Calculated properties

crystal & space group & system & method & remark & result \\
\hline
zinc-blende GaSb & F-43m & interstitial Cl, in the lowest form on its migration path & r2SCAN & a rival form or path lies close; not checked against measurements & one third of the trace of the isotropic elastic dipole tensor, Tr(P)/3, in the -1 charge state with the Fermi energy at the valence-band edge (positive if the defect expands the lattice) 8.0 eV \\
R3m InGaZnO$_{4}$ with Lu substituted for 6.25% of the Ga atoms (7.7×10²⁰ cm⁻³) & - & layered Ga/Zn ordering, periodically repeated neutral impurities, r2SCAN lattice of the pure host crystal, spin-orbit coupling not included & r2SCAN & not checked against measurements & doped-to-undoped conduction band velocity ratio at the filling level for one electron per dopant, corrected for supercell band folding 0.99; Bloch spectral weight of the unfolded CB where E$_{F}$ would lie if each dopant donated one electron 98 %; contribution of lutetium orbitals to the conduction band at the hypothetical Fermi surface for one electron per dopant 0.6 %; projected weight of the undoped conduction band on the atom to be replaced, at the level one electron per dopant would reach 1.0 % \\
gallium zinc oxide (amorphous, 1 Ga per 2 Zn) & - & Ga atom (bonded to 4 O at 1.83 to 1.93 Å), quenched structure 7, no defects & r2SCAN & such values missed their lab check; a learned potential made the glass & ⁷¹Ga NMR quadrupolar coupling parameter C_Q 11.6 MHz; quadrupole asymmetry parameter η 0.55 \\
hydroxylated rutile SnO$_{2}$(110) with surface densities of 4.7 terminal and 4.7 bridging OH per nm² & - & C atom (in C2H5Zn; bonded to 2 H, C and Zn) of the adsorbed product of the step O-H* + ZnEt2 → O-ZnEt* + C2H6, coverage = 0.78/nm2 & r²SCAN on r²SCAN+rVV10 geometries & the product may have lower forms & Bader charge on C in the ground state -0.24 e; Q$_{Bader}$ of C (final state, incl. core-hole charge) -1.13 e; increase in the adsorbate's Bader electron population with the core hole (an overestimate of the charge transfer) 0.18 \\
bare Pt(111) & - & ordered monolayer of the alkyne C14H26 (R-C≡CH → RCC* + ½ H2, R = dodecyl), 3.75 molecules per nm², 1 per cell & optB88-vdW on rev-vdW-DF2 geometries & not checked against measurements & monolayer formation energy per molecule from the uncoated substrate and the vapor (negative values favorable) -2.44 eV \\
2H-MoS$_{2}$ (space group P63/mmc) with N replacing 1.56% of the S atoms (5.8×10²⁰ cm⁻³) & - & layered crystal in bulk form, neutral dopant superlattice, r2SCAN+rVV10 cell parameters of the undoped host, SOC excluded & TASK on r²SCAN+rVV10 geometries & the same calculation in HSE06 missed its lab check; the mass is rough, as the band is strongly mixed & optical m* for p-type carriers 0.969 mₑ; intraband plasma frequency 0.906 eV \\
RhSi & Pnma, No. 62 & $\mathrm{Sb_{Si}}$ & RPBE on r²SCAN geometries & not checked against measurements & Sb impurity formation energy, referenced to bulk Sb and bulk Si 1.41 eV \\
α-cristobalite SiO$_{2}$(101) slab bearing 4.9 single silanols (≡Si-OH) per square nanometer of surface & - & band of the Hf-N stretch of N bonded to two C and Hf (mixed with the skeletal bend at N bonded to two C and Hf; the lower in wavenumber of 2 such; one mode per cell) at the reacting site before the step O-Hf(C5H5)(NMe2)2* → O-HfH(C5H5)(NMe2)* + MeN=CH2 (earlier: HfCp(NMe2)3 binds at O-H and loses NMe2 as HNMe2), computational cell 1.6 nm² in area & r²SCAN+rVV10 & such values missed their lab check in r2SCAN+rVV10 & ν̃_harm 498 1/cm; ω$_{harm}$ (D in place of H) 438 1/cm \\
gaseous IrMe(CO) & - & name: carbonyl(methyl)iridium & binary-encounter-Bethe (BEB) theory on G0W0 levels//ωB97X-D3(BJ) & not checked against measurements & total electron ionization cross section at 50 eV 13.8 Å²; total electron ionization cross section at 70 eV 14.4 Å²; total electron ionization cross section at 100 eV 14.0 Å²; total electron ionization cross section at 200 eV 11.2 Å²; total electron ionization cross section at 500 eV 6.64 Å²; total electron ionization cross section at 1000 eV 4.05 Å² \\
4H-SiC & P63mc & Sc on Si's site next to a vacancy of C, on the hexagonal site of C and the quasi-cubic site of Si, net spin 0 μB at charge +1 and 1 μB at charge 0 & r²SCAN + one-dimensional multiphonon theory with HSE06 coupling & from an extrapolated curve; other routes probably dominate; such values missed their lab check badly, and real capture can be far faster & electron-capture cross section of the +1 charge state at 300 K, direct multiphonon process 4.5e-18 cm² \\
amorphous La$_{2}$Si$_{2}$O$_{7}$ with one added Ga atom & - & q = +1, ensemble mean over amorphous models, lowest-energy site in each & r2SCAN & this method missed its lab check; a learned potential made the glass & distance from Ga to its nearest neighbor 1.88 angstrom \\
gas-phase dissociative electron attachment e⁻ + YCl2(OtBu) → YCl(OtBu)⁻ + Cl & - & - & PBE0-D3(BJ)//ωB97X-D3(BJ) & not checked against measurements & 0 K thermochemical limit for the reaction 4.21 eV \\
the aqueous cleavage of the Si-H bond of SiH3-H by water (helped by H3PO4) & - & 3 further explicit waters, etchant at 1 mol/L, direct path with no adduct & ωB97M-V/SMD//B3LYP-D4 & this method missed its lab check & gas-phase electronic energy component of the Gibbs free energy of activation at 25 °C 89.2 kJ/mol; continuum solvation contribution to ΔG‡ at 25 °C -0.8 kJ/mol; ZPE correction to the activation free energy at 25 °C 0.3 kJ/mol; ΔH$_{therm}$ contribution to ΔG‡(25 °C) -3.2 kJ/mol; −TΔS contribution to ΔG‡ at 25 °C 44.8 kJ/mol \\
H3O⁺-promoted hydrolysis of the Si–N bond of the Si3N4 model cluster SiF3-NHSi(OH)3 in water & - & associative pathway, 3 additional explicit waters, etchant concentration 1 mol/L & LC-ωPBE-D3(BJ)/SMD//B3LYP-D4 & this method missed its lab check; the change with temperature is unreliable; ωB97M-V's Si-N barriers are far below those from measured etch rates & log10 of the Eyring rate constant per bond (s⁻¹) at 80 °C and 1 M etchant 2.7; log10 of the Eyring rate constant per bond (s⁻¹) at 160 °C and 1 M etchant 2.5 \\
hydroxylated wz-ZnO(0001) with 5.6 bridging OH per nm² & - & reaction O-H* + Ti(OiPr)4 → O-Ti(OiPr)3* + iPrOH (first ligand exchange), slab model with a 1.08 nm² lateral cell & r²SCAN+rVV10 & the polar slab has an unscreened field & Ti-O internuclear distance across the new bond in the optimized product structure 2.12 angstrom \\
amorphous In-Ga-Zn oxide (In:Ga:Zn = 1:2:1) & - & O atom (bonded to 1 In, 1 Ga and 1 Zn; 3.01 Å from the defect) at interstitial H (charge -1; as H on metal; nearest metals Ga at 1.5 Å, Ga at 2.6 Å, Ga at 2.8 Å, Ga at 3.4 Å and Zn at 3.4 Å) & r2SCAN & not checked against measurements; a learned potential made the glass; usually not the lowest form at this charge; includes a lasting rearrangement of the glass; without the cell's charged background, about 0.2 eV higher per unit of positive charge; with the core hole its sign may differ & initial-state ΔBE(O 1s) vs. the O mean in the defect-free film -0.45 eV; initial-state O 1s core-level binding energy shift relative to the same atom in the defect-free structure 0.07 eV \\
cubic Y2O3 & Ia-3 & Si on Y's site next to Si on Y's site, charge +1, spin 1/2, on the Y site with 6 O at a mean 2.28 Å and the Y site with 6 O at a mean 2.28 Å, about C1 symmetry, nucleus: Si with 4 O at 1.66 to 1.69 Å, part of the defect, 3.78 Å from the atom with the most spin & DD-PBE0 on HSE06 geometries & this charge is never the stable one & Voronoi atomic spin population ρ 0.005 electrons \\
the aqueous cleavage of the Si-O bond of Si(CH3)3-OH (a cluster model of a low-k organosilicate) by water (helped by H3PO4) & - & 3 further explicit waters, etchant at 1 mol/L, an alternative to the lowest path found, direct path with no adduct & ωB97M-V/C-PCM//B3LYP-D4 & this method missed its lab check & Gibbs free energy barrier at 25 °C (largest rise from the reactants or any preceding minimum) 87.0 kJ/mol \\
AlAs$_{4}$In$_{3}$ & P$\bar{4}$3m, No. 215 & $\mathrm{Ag_{In}}$, atomically ordered alloy & HSE06 & - & nearest-neighbour distance d$_{NN}$ of Ag (neighbour: As), charge -2 2.56 angstrom; Δr(Ag) from the lattice site, q = -2 0.01 angstrom \\
SiH$_{4}$* → SiH$_{3}$* + H* on Si-terminated NbSi$_{2}$(10$\bar{1}$2) with 13.7 Si/nm² preadsorbed & - & slab area 1.53 × 10⁻¹⁴ cm² per cell & RPBE//rev-vdW-DF2 & the layer has a lower arrangement that the search missed; the reactant is unbound in this method, so this means little & energy barrier for the surface reaction from the adsorbed initial state 0.80 eV \\
clean C54-TiSi$_{2}$(001) & - & surface Ti atom (bonded to H and 8 Si, and to C of the adsorbate; level with the adsorbate-free surface's top heavy atom; one of 2 alike) beside intact adsorbed Ta(NMe2)5, coverage = 0.64/nm2 & PBEsol ΔSCF on r²SCAN+rVV10 geometries & its lab check passed, but had no case like this; the thin slab distorts; the surface is metastable, as it has a lower form; at best metastable, as a reacted form is lower & E$_{B}$(Ti 2p3/2) − E$_{B}$(substrate Ti 2p3/2) 0.44 eV \\
indium gallium oxide (amorphous, 2 In per 1 Ga) & - & mean spectrum of 8 random O atoms, undefected host, quenched structure no. 5, broadening width 1 eV, energies corrected to reproduce the experimental peak in ZnO & r²SCAN with half a core hole & such values missed their lab check; a learned potential made the glass & E$_{onset}$ (O K-edge, σ = 0.25 Mb) 531.85 eV; centre of gravity of the oxygen K-edge X-ray absorption spectrum over 528–548 eV 538.77 eV; oxygen K-edge absorption peak energy (1st of 2 peaks) 534.3 eV; energy of the 2nd of 2 peaks in the O K-edge XANES 539.8 eV \\
monoclinic O$_{2}$Zr & - & $\mathrm{Ta_{Zr}}$-$\mathrm{Cl_{O}}$ associate, charge -1, spin 1/2, on the O site with 3 Zr at a mean 2.09 Å, about C1 symmetry, nucleus: Cl with 1 Ta at 2.39 Å, 2 Zr at 2.45 to 2.60 Å and 3 O at 2.62 to 2.73 Å, part of the defect, 2.39 Å from the atom with the most spin & r²SCAN on HSE06 geometries & this charge is never the stable one; the sign means little, as η is near 1 & ³⁵Cl nuclear quadrupole coupling constant e²qQ/h 11.8 MHz \\
normal Si-O bond close to the Si(001)/Si$_{4}$O$_{5}$N$_{2}$ interface & - & 1.4 Å into the amorphous Si4O5N2 from interface 1, total charge 0, reaction: among the atoms of Si-O + H2O, a step that breaks O-H and forms Si-O and O-H & RPBE & one path at one site in one model; a more direct path may be much lower; not checked against measurements & ΔE‡ (forward) 2.09 eV; reverse activation energy 0.75 eV \\